Calculated properties

* OH-terminated amorphous SiO₂ (4.1 OH nm⁻²), trichloro(cyclopentadienyl)hafnium adsorbed on a full inhibitor layer of acetic acid (bound by AcOH + OH* → C2H3O2* + H2O; 3.4 per nm²), 1.45 nm² cell, gas at 10 Pa: transition-state theory on r²SCAN+rVV10 (remark: not checked against measurements; one patch of a glass that a learned potential made; the slab has a lower form; with estimated vibrations) log₁₀ of the equilibrium fractional surface coverage of the undissociated molecule at 250 °C, reactions excluded -7.0
* bare W(110) surface, MoCl5 adsorbed on a full inhibitor layer of 1-hexene (bound by BuCHCH2 → C6H11* + ½ H2; 3.4 per nm²), 1.48 nm² cell, gas at 10 Pa: transition-state theory on optB88-vdW//r²SCAN+rVV10 (remark: not checked against measurements; it binds more strongly between the inhibitors; the adsorbed precursor is ionized, so this holds only at about one per cell; with estimated vibrations) log₁₀ of the equilibrium fractional surface coverage of the undissociated molecule at 400 °C, reactions excluded 0.0
* OH-terminated amorphous Al₂O₃ (7.2 OH nm⁻²), MoCl5 adsorbed on a full inhibitor layer of butyl(dimethylamino)dimethylsilane (bound by SiMe2(nBu)(NMe2) + H* → SiC6H15* + C2H7N; 2.7 per nm²), less one molecule per cell,, 1.11 nm² cell, gas at 10 Pa: transition-state theory on HSE06-D3(BJ)//r²SCAN+rVV10 (remark: not checked against measurements; one patch of a glass that a learned potential made; the reference layer relaxed to a lower form; the slab has a lower form; with estimated vibrations) log₁₀ of the equilibrium fractional surface coverage of the undissociated molecule at 400 °C, reactions excluded -4.6
* bare Cu(111) surface, (cyclopentadienyl)tris(dimethylamido)hafnium adsorbed, 0.88 nm² cell, gas at 10 Pa: transition-state theory on optB88-vdW//r²SCAN+rVV10 (remark: not checked against measurements; crowded by its periodic images) log₁₀ of the equilibrium fractional surface coverage of the undissociated molecule at 250 °C, reactions excluded -8.2
* amorphous Ta2O5 with 4.7 OH per nm², carrying the product of O-H* + Ru(tmm)(CO)3 → O-Ru(CO)3(tmm·H)*, H2 adsorbed, 1.27 nm² cell, gas at 10 Pa: transition-state theory on rev-vdW-DF2//r²SCAN+rVV10 (remark: not checked against measurements; one patch of a glass that a learned potential made; the slab has a lower form) log₁₀ of the equilibrium fractional surface coverage of the undissociated molecule at 250 °C, reactions excluded -5.7
* bare Ru(0001) surface, tricarbonyl(2,3-dimethylbutadiene)ruthenium adsorbed on a full inhibitor layer of bis(dimethylamino)dimethylsilane (bound by SiMe2(NMe2)2 → SiC6H17N2* + ½ H2; 1.9 per nm²), 1.57 nm² cell, gas at 10 Pa: transition-state theory on r²SCAN+rVV10 (remark: not checked against measurements; with estimated vibrations) log₁₀ of the equilibrium fractional surface coverage of the undissociated molecule at 250 °C, reactions excluded -10.1
* TiN (100), bare, TiCl4 adsorbed on a full inhibitor layer of butanethiol (bound by BuSH → C4H9S* + ½ H2; 5.6 per nm²), less one molecule per cell,, 1.78 nm² cell, gas at 10 Pa: transition-state theory on r²SCAN+rVV10 (remark: not checked against measurements; its electronic state is in doubt; the reference layer relaxed to a lower form; with estimated vibrations) log₁₀ of the equilibrium fractional surface coverage of the undissociated molecule at 250 °C, reactions excluded -8.6
* bare Mo(110) surface, MoCl5 adsorbed on a full inhibitor layer of aniline (bound by aniline → C6H6N* + ½ H2; 2.6 per nm²), 1.54 nm² cell, gas at 10 Pa: transition-state theory on optB88-vdW//r²SCAN+rVV10 (remark: not checked against measurements; each molecule is taken to wait as the bound ion; the adsorbed precursor is ionized, so this holds only at about one per cell; with estimated vibrations) log₁₀ of the equilibrium fractional surface coverage of the undissociated molecule at 400 °C, reactions excluded 0.0
* amorphous Si3N4 with 4.3 NH2 and 4.3 NH per nm², RuO4 adsorbed on a full inhibitor layer of benzotriazole (bound by benzotriazole + NH2* → C6H4N3* + NH3; 3.4 per nm²), 1.16 nm² cell, gas at 10 Pa: transition-state theory on r²SCAN+rVV10 (remark: not checked against measurements; one patch of a glass that a learned potential made; the slab has a lower form; with estimated vibrations) log₁₀ of the equilibrium fractional surface coverage of the undissociated molecule at 250 °C, reactions excluded -5.2
* OH-terminated amorphous HfO₂ (6.7 OH nm⁻²), methylsilane adsorbed, 1.19 nm² cell, gas at 10 Pa: transition-state theory on r²SCAN+rVV10 (remark: not checked against measurements; one patch of a glass that a learned potential made) log₁₀ of the equilibrium fractional surface coverage of the undissociated molecule at 250 °C, reactions excluded -6.4